Calculated properties

## OH-terminated amorphous SiO$_{2}$ (4.1 OH nm⁻²), reaction [CHO2]* + Ru(tmm)(CO)3 → [CHO2]Ru(tmm)(CO)2* + CO (Ru(tmm)(CO)3 = tricarbonyl(trimethylenemethane)ruthenium) at a full inhibitor layer of HCOOH (bound by HCOOH + OH* → CHO2* + H2O; 4.1 per nm²), less one molecule per cell,, 1.45 nm² surface unit cell, gas-phase pressure of 10 Pa
transition-state theory on rev-vdW-DF2//r²SCAN+rVV10 results
remark: not checked against measurements; an unconfirmed saddle; one patch of a glass that a learned potential made; the slab has a lower form; with estimated vibrations
log10 of the net turnover frequency in s⁻¹ at 150 °C, neglecting competing reactions: -17.2
log10 of the net turnover frequency in s⁻¹ at 250 °C, neglecting competing reactions: -14.2
log10 of the net turnover frequency in s⁻¹ at 350 °C, neglecting competing reactions: -12.2

## clean InP(110) surface after uptake of 1.4 H atoms/nm², reaction 1/2 H2(g) → H(surface), A = 1.47 nm² per surface cell
r²SCAN+rVV10 results
remark: this method missed its lab check on metals
average reaction energy from zero to this coverage: -0.15 eV

## uncovered Pt(111) substrate, one impact of a neutral 6.8 eV Xe atom, projectile launched 45° from the normal, aimed to miss one top-layer platinum atom by 0.89 Å and another by 1.11 Å, 0 K substrate, depths taken from the highest host atom, negative above it
r²SCAN molecular dynamics results
remark: one trajectory, not a mean
nearest-neighbor distance of the projectile at t = 1.3 fs: 4.43 Å
nearest-neighbor distance of the projectile at t = 24 fs: 3.91 Å
nearest-neighbor distance of the projectile at t = 44.4 fs: 3.50 Å
nearest-neighbor distance of the projectile at t = 64.8 fs: 3.18 Å
nearest-neighbor distance of the projectile at t = 85.6 fs: 2.76 Å
nearest-neighbor distance of the projectile at t = 107.9 fs: 2.22 Å

## cubic BAs (F-43m), Zn on B's site, charge -1, atom: As with 3 B at 2.05 Å and 1 Zn at 2.27 Å, 2.3 Å from the defect
HSE06 ΔSCF on r²SCAN geometries results
remark: such values missed their lab check
As 3d core-electron binding energy shift (ΔCEBE) relative to the pristine lattice: -1.13 eV

## *CH$_{2}$CHC → *CHCHC + *H on NiSi$_{2}$(111) (Si-terminated)
harmonic transition-state theory on rev-vdW-DF2 results
remark: this method missed its lab check on barriers
log10 of the rate constant of the forward reaction in s⁻¹ at 200 °C: -0.6
log10 of the rate constant of the forward reaction in s⁻¹ at 300 °C: 1.8
log10 of the rate constant of the forward reaction in s⁻¹ at 400 °C: 3.4
log10 of the site-normalized backward rate constant in s⁻¹ at unit coverages, 300 °C: 2.3

## dissociation step Al(CH$_{3}$CH(CH$_{2}$)CH$_{3}$)Br$_{2}$_ads → Al(CH$_{3}$CH(CH$_{2}$)CH$_{3}$)Br_ads + Br_ads at the Al-terminated (110) facet of Al$_{3}$Ti
harmonic transition-state theory on rev-vdW-DF2 results
remark: this method missed its lab check on barriers
log10 of the rate constant of the forward reaction in s⁻¹ at 200 °C: 11.5
log10 of the rate constant of the forward reaction in s⁻¹ at 300 °C: 11.7
log10 of the rate constant of the forward reaction in s⁻¹ at 400 °C: 11.9
log10 of the site-normalized backward rate constant in s⁻¹ at unit coverages, 300 °C: 12.2
log10 of the reaction probability per incident gas molecule at 300 °C: 0.0

## bare (110) face of tungsten, reaction HfI4 → HfI3* + I*, 1.13 nm² surface unit cell, gas-phase pressure of 10 Pa
transition-state theory on r²SCAN+rVV10 results
remark: this method missed its lab check on sticking probabilities
activation energy of the reaction from the adsorbed state, from the local Arrhenius slope at 250 °C: 0.34 eV
log10 of the first-order pre-exponential factor for reaction of the adsorbed species in s⁻¹ at 250 °C: 12.3
lg(k/s⁻¹) for the reaction starting from the adsorbed state, 250 °C: 9.0
log10 of the forward rate per site in s⁻¹ at 250 °C, ignoring the reverse reaction: 3.9

## layered hexagonal Ga$_{0.75}$Sc$_{0.25}$N doped with 8.33 cat% Y, held flat, no applied stress, one SQS realization with cell contents Ga$_{32}$Sc$_{12}$Y$_{4}$N$_{48}$
r²SCAN+rVV10 results
effective coordination of N atoms: 4.0
average bond length l$_{av}$ of N: 2.041 Å

## β-Si3N4 (P63/m), Ti on Si's site next to a vacancy of N, charge -1, on the N site with 3 Si at 1.73 Å
r2SCAN meta-GGA results
remark: such values missed their lab check
initial-state N 1s BE shift vs. pristine bulk (one atom at 2.4 Å from the defect center, lower-valued of 2 distinct environments there): -1.39 eV
N 1s BE(defective) − BE(pristine), initial state only, 2-atom mean for the higher-valued of 2 kinds of site at 2.4 Å from the defect centre: -1.13 eV
initial-state N 1s core-level binding energy shift relative to the pristine crystal for an atom 2.8 Å from the defect center: -0.54 eV
N 1s binding-energy shift from the defect-free crystal in the initial-state approximation (average of 2 atoms 2.9 Å from the defect center): -0.07 eV
N 1s binding-energy shift from the defect-free crystal in the initial-state approximation (average of 2 atoms 3.1 Å from the defect center): -0.67 eV
N 1s binding-energy shift from the defect-free crystal in the initial-state approximation (average of 2 atoms 3.3 Å from the defect center): -0.47 eV

## theta-TaN (P-6m2), P on Ta's site
RPBE results
remark: not checked against measurements
lowest principal elastic dipole moment (positive sign: defect expands the lattice): 0.2 eV
P$_{2}$, elastic dipole tensor eigenvalue with P$_{1}$ ≤ P$_{2}$ ≤ P$_{3}$ (positive for expansion): 1.1 eV
highest principal component of the elastic dipole tensor, P$_{max}$ (positive for expansion of the host): 1.5 eV

## gaseous IF3⁺, doublet, cation of: iodine trifluoride
ωB97X-D3(BJ) results
shortest center-to-ligand I-F distance: 1.808 Å
longest I–F distance from the central atom to a ligand: 1.858 Å
smallest F–I–F valence angle: 85 °
maximum F-I-F angle: 153 °

## Pca2_1 HfO$_{2}$ (100) slab in vacuum (8 cation layers), polar axis: c, adsorbates: none
r²SCAN+rVV10 results
remark: the same calculation in HSE06 missed its lab check; the k-mesh can miss a band edge
bulk-referenced ionization potential (average of the two surfaces): 8.04 eV

## SiMe3F adsorbed on Si(100)-(2×1), with one OH and one H on each dimer, and every OH on the same side of the row, coverage 0.85 per nm², intact
RPBE-D3//r²SCAN+rVV10 results
remark: not checked against measurements
E$_{slab}$+ads − E$_{slab}$ − E$_{ads}$,free: -0.40 eV

## rock-salt ZrC, cell and coordinates from the r²SCAN meta-GGA
r2SCAN meta-GGA results
⟨v$_{F}$⟩: 6.89 ×10⁵ m/s

## the gas-phase dissociation TaCl5(CO) → TaCl4(CO) + Cl
ωB97M-V//ωB97X-D3(BJ) results
remark: not checked against measurements
bond dissociation energy (BDE) at 0 K: 3.42 eV

## 3-layer stack of BN in Ab Bc Ca stacking, planes listed from the bottom, A/B/C for anions, doped via symmetric top and back gates, Fermi-Dirac smearing of 300 K, atomic coordinates frozen
rev-vdW-DF2 with spin-orbit coupling results
remark: not checked against measurements; rough if the carriers fill a light pocket
E$_{F}$ relative to the VBM (p$_{s}$ = 3×10¹³ cm⁻²): 0 meV
E$_{F}$ relative to the VBM (p$_{s}$ = 1×10¹³ cm⁻²): 26 meV
E$_{F}$ relative to the VBM (p$_{s}$ = 0.3×10¹³ cm⁻²): 54 meV

## amorphous In-Ga-Zn oxide (In:Ga:Zn = 5:1:6), O atom (bonded to 1 In, 1 Ga and 2 Zn; 3.08 Å from the defect) at an O vacancy holding one H (charge -1; as H on metal; the missing O was bonded to 1 In and 3 Zn; nearest metals Zn at 1.6 Å, Zn at 1.8 Å, In at 2.0 Å, Zn at 2.2 Å and Zn at 3.1 Å)
r2SCAN meta-GGA results
remark: not checked against measurements; a learned potential made the glass; it may ionize in a larger cell; metals trap two of the electrons, and in HSE06 such forms are almost never as stable as charge +1; without the cell's charged background, about 0.2 eV higher per unit of positive charge; with the core hole its sign may differ
initial-state O 1s core-level binding energy shift relative to the O average in the defect-free film: -0.09 eV
initial-state O 1s core-level binding energy shift relative to the same atom in the defect-free structure: -0.29 eV

## gas-phase dissociative electron attachment e⁻ + MoO(Me-amd)2 → Mo(Me-amd)2⁻ (rearranged) + O, Me-amd: N,N'-dimethylacetamidinato
B2GP-PLYP-D3(BJ)//ωB97X-D3(BJ) results
remark: not checked against measurements; spin-contaminated
thermochemical threshold E$_{th}$(0 K): 7.75 eV

## YCI (C2/m), r2SCAN structure, axes b < a < c
r2SCAN meta-GGA results
remark: without dispersion, so weakly bound layers or chains may lie too far apart
product of bulk resistivity and electron mean free path ρ$_{0λ}$ (constant λ, conductivity averaged over directions): 36.4 ×10⁻¹⁶ Ω m²

## N-for-O substitution in amorphous Ga-Zn oxide with 1 Ga to every 1 Zn, in place of an O atom that had two Ga neighbors at 1.83 and 1.84 Å and one Zn neighbor at 1.98 Å
r2SCAN meta-GGA results
remark: a learned potential made the glass; not checked against measurements, and a related check on crystals missed; one site in one model
ΔE for filling V_O with ½N$_{2}$ (q = 0 → -1, E$_{F}$ = E$_{CBM}$, negative if favorable): -0.88 eV
ΔE for filling V_O with ½N$_{2}$ (q = +2 → -1, E$_{F}$ = E$_{CBM}$, negative if favorable): -2.23 eV

## gas-phase reaction ZnCl2 + HF → ZnFCl + HCl
r²SCAN-D4//PBE0-D3(BJ) results
remark: not checked against measurements; the saddle lies below the separated products; the barrier from the reactants' complex may be much higher
one-step activation enthalpy at 298 K relative to the separated reactants: 19.2 kJ mol⁻¹

## Si$_{4}$O$_{5}$N$_{2}$ in non-crystalline form, reaction Si-N + NH3 → Si-NH2 + H-N of one molecule with one Si-N bond, one representative scissile bond of 1.71 Å making angles of 113° and 119° at N, first shells: 1 O and 3 N around the attacked Si, 3 Si around the leaving N
transition-state theory on r²SCAN+rVV10 results
remark: not checked against measurements; a learned potential made the glass; other bonds change too; includes the molecule's move from another atom, where it may react more easily; the attacked bond doesn't fully break; no tunnelling or back reaction
log10 of the attempt frequency in s⁻¹ at 25 °C, including the zero-point energy factor: 15.2
log10 of the reaction rate constant k in s⁻¹ at 400 °C, starting from the molecular precursor state beside the bond: -5.2
log10 of the attempt frequency in s⁻¹ at 400 °C, including the zero-point energy factor: 13.9
log10 of the reaction rate constant k in s⁻¹ at 900 °C, starting from the molecular precursor state beside the bond: 2.6
log10 of the attempt frequency in s⁻¹ at 900 °C, including the zero-point energy factor: 13.6

## gas-phase oxidative addition of H$_{2}$ to Pt(PF$_{3}$)$_{3}$ to form PtH$_{2}$(PF$_{3}$)$_{3}$
ωB97M-V//ωB97X-D3(BJ) results
Eckart tunnelling correction κ for the highest-energy TS at 100 °C: 1.4
Eckart tunnelling correction κ for the highest-energy TS at 200 °C: 1.3
Eckart tunnelling correction κ for the highest-energy TS at 300 °C: 1.2
Eckart tunnelling correction κ for the highest-energy TS at 400 °C: 1.1

## KNbO$_{3}$ perovskite, coherently strained (001) film, biaxial ε$_{∥}$ = -1%, P4mm symmetry, referred to pseudocubic axes with b ≥ a
DFT-LDA results
remark: not checked against measurements; functionals give different space groups; the cell is polar, so this may be a frozen ferroelectric's response
ionic contribution to the polarization based on formal charges: 20.9 μC/cm²